Simulation summary

DyMoO$_4$Br (No. 2) was studied in r2SCAN, where its elastic constant C$_{45}$ equals 2.5 GPa, its elastic constant C$_{46}$ equals 4.5 GPa and its elastic constant C$_{56}$ equals 2.0 GPa. Within r2SCAN, Hf$_2$NbCo$_2$ (No. 71) is found to have an elastic constant C$_{44}$ of 39.9 GPa, an elastic constant C$_{55}$ of 43.5 GPa and an elastic constant C$_{66}$ of 49.7 GPa. Within r²SCAN+rVV10, K$_3$SnTe$_3$ (No. 14) is found to have an elastic constant C$_{11}$ of 26.1 GPa, an elastic constant C$_{12}$ of 10.3 GPa, an elastic constant C$_{13}$ of 10.1 GPa, an elastic constant C$_{22}$ of 26.6 GPa, an elastic constant C$_{23}$ of 8.5 GPa and an elastic constant C$_{33}$ of 32.5 GPa. Within r2SCAN, CaLaMg$_4$Pt$_2$ (No. 38) is found to have an elastic constant C$_{44}$ of 27.7 GPa, an elastic constant C$_{55}$ of 26.8 GPa and an elastic constant C$_{66}$ of 43.7 GPa. Within r2SCAN, Nb$_2$CoPt$_5$ (No. 38) is found to have an elastic constant C$_{11}$ of 395 GPa, an elastic constant C$_{12}$ of 160 GPa, an elastic constant C$_{13}$ of 183 GPa, an elastic constant C$_{22}$ of 449 GPa, an elastic constant C$_{23}$ of 170 GPa and an elastic constant C$_{33}$ of 426 GPa. Within r2SCAN, HfNb2Cr8Al (R3m) is found to have an elastic constant C$_{11}$ of 334 GPa, an elastic constant C$_{12}$ of 167 GPa, an elastic constant C$_{13}$ of 159 GPa, an elastic constant C$_{33}$ of 342 GPa, an elastic constant C$_{44}$ of 79.9 GPa and an elastic constant C$_{14}$ of -11.9 GPa. FePS (No. 31) was studied in r2SCAN, where its elastic constant C$_{11}$ equals 213 GPa, its elastic constant C$_{12}$ equals 109 GPa, its elastic constant C$_{13}$ equals 35.2 GPa, its elastic constant C$_{22}$ equals 347 GPa, its elastic constant C$_{23}$ equals 58.2 GPa and its elastic constant C$_{33}$ equals 413 GPa. Bi$_4$MgO$_8$ (No. 1) was studied in r2SCAN, where its elastic constant C$_{24}$ equals -29.3 GPa, its elastic constant C$_{25}$ equals -7.0 GPa, its elastic constant C$_{26}$ equals 1.8 GPa, its elastic constant C$_{34}$ equals 1.2 GPa, its elastic constant C$_{35}$ equals -6.3 GPa and its elastic constant C$_{36}$ equals 6.0 GPa. Ca3Au4 (R-3) was studied in r2SCAN, where its elastic constant C$_{15}$ equals -1.8 GPa. La$_2$GaSn$_2$ (No. 12) was studied in r2SCAN, where its elastic constant C$_{11}$ equals 115 GPa, its elastic constant C$_{12}$ equals 19.8 GPa, its elastic constant C$_{13}$ equals 26.8 GPa, its elastic constant C$_{22}$ equals 111 GPa, its elastic constant C$_{23}$ equals 52.6 GPa and its elastic constant C$_{33}$ equals 99.0 GPa. PbSe3 (Pnma) was studied in r²SCAN+rVV10, where its elastic constant C$_{44}$ equals 17.3 GPa, its elastic constant C$_{55}$ equals 3.5 GPa and its elastic constant C$_{66}$ equals 12.8 GPa. NiV$_2$O$_4$(SeO$_3$)$_2$ (No. 2) was studied in r²SCAN+U, where its elastic constant C$_{44}$ equals 52.3 GPa, its elastic constant C$_{55}$ equals 56.2 GPa, its elastic constant C$_{66}$ equals 43.3 GPa, its elastic constant C$_{14}$ equals -10.4 GPa, its elastic constant C$_{15}$ equals 11.7 GPa and its elastic constant C$_{16}$ equals 2.6 GPa. Within r²SCAN+rVV10, Eu$_2$SnS$_4$ (No. 55) is found to have an elastic constant C$_{11}$ of 121 GPa, an elastic constant C$_{12}$ of 43.2 GPa, an elastic constant C$_{13}$ of 41.5 GPa, an elastic constant C$_{22}$ of 91.7 GPa, an elastic constant C$_{23}$ of 45.7 GPa and an elastic constant C$_{33}$ of 101 GPa. PbCo(SeO3)2 (Pna21) was studied in r²SCAN+U, where its elastic constant C$_{11}$ equals 75.9 GPa, its elastic constant C$_{12}$ equals 43.5 GPa, its elastic constant C$_{13}$ equals 36.3 GPa, its elastic constant C$_{22}$ equals 76.6 GPa, its elastic constant C$_{23}$ equals 42.5 GPa and its elastic constant C$_{33}$ equals 162 GPa. Within r²SCAN+U, Nb$_9$MoO$_{25}$ (No. 5) is found to have an elastic constant C$_{46}$ of 0.1 GPa. Within r2SCAN, AgZrTeO$_6$ (No. 15) is found to have an elastic constant C$_{46}$ of 1.2 GPa. Pd$_5$CuZn$_4$ (No. 123) was studied in r2SCAN (remark: elastically unstable), where its elastic constant C$_{11}$ equals 157 GPa, its elastic constant C$_{12}$ equals 188 GPa, its elastic constant C$_{13}$ equals 139 GPa, its elastic constant C$_{33}$ equals 227 GPa, its elastic constant C$_{44}$ equals 84.1 GPa and its elastic constant C$_{66}$ equals 95.2 GPa. Within r2SCAN, Sr$_2$GaSn (No. 11) is found to have an elastic constant C$_{11}$ of 66.5 GPa, an elastic constant C$_{12}$ of 17.3 GPa, an elastic constant C$_{13}$ of 20.4 GPa, an elastic constant C$_{22}$ of 77.1 GPa, an elastic constant C$_{23}$ of 18.4 GPa and an elastic constant C$_{33}$ of 62.7 GPa. Zr4CuO2 (Cmcm) was studied in r2SCAN, where its elastic constant C$_{11}$ equals 251 GPa, its elastic constant C$_{12}$ equals 143 GPa, its elastic constant C$_{13}$ equals 123 GPa, its elastic constant C$_{22}$ equals 245 GPa, its elastic constant C$_{23}$ equals 113 GPa and its elastic constant C$_{33}$ equals 298 GPa. C$_{20}$H$_{24}$Mo$_2$N$_2$O$_8$ (No. 2) was studied in r²SCAN+rVV10, where its elastic constant C$_{44}$ equals 8.8 GPa, its elastic constant C$_{55}$ equals 15.9 GPa, its elastic constant C$_{66}$ equals 12.8 GPa, its elastic constant C$_{14}$ equals 4.5 GPa, its elastic constant C$_{15}$ equals -4.4 GPa and its elastic constant C$_{16}$ equals -6.9 GPa. Ni$_2$SbO$_3$ (No. 2) was studied in r²SCAN+U, where its elastic constant C$_{24}$ equals -6.5 GPa, its elastic constant C$_{25}$ equals -17.8 GPa, its elastic constant C$_{26}$ equals -5.9 GPa, its elastic constant C$_{34}$ equals -7.9 GPa, its elastic constant C$_{35}$ equals -36.0 GPa and its elastic constant C$_{36}$ equals -0.5 GPa. ordered Hg$_{0.5}$Cd$_{0.5}$Te (No. 60) was studied in r²SCAN+rVV10, where its elastic constant C$_{11}$ equals 29.1 GPa, its elastic constant C$_{12}$ equals 15.4 GPa, its elastic constant C$_{13}$ equals 18.7 GPa, its elastic constant C$_{22}$ equals 28.6 GPa, its elastic constant C$_{23}$ equals 16.1 GPa and its elastic constant C$_{33}$ equals 32.0 GPa. Cu$_3$Au$_2$Si (No. 8) was studied in r2SCAN, where its elastic constant C$_{44}$ equals 63.5 GPa, its elastic constant C$_{55}$ equals 23.9 GPa, its elastic constant C$_{66}$ equals 38.6 GPa, its elastic constant C$_{15}$ equals 23.6 GPa, its elastic constant C$_{25}$ equals 3.0 GPa and its elastic constant C$_{35}$ equals 2.9 GPa. Within r2SCAN, Sr$_2$Ir$_3$ZnSi$_4$ (No. 115) is found to have an elastic constant C$_{11}$ of 170 GPa, an elastic constant C$_{12}$ of 106 GPa, an elastic constant C$_{13}$ of 108 GPa, an elastic constant C$_{33}$ of 185 GPa, an elastic constant C$_{44}$ of 64.7 GPa and an elastic constant C$_{66}$ of 24.8 GPa.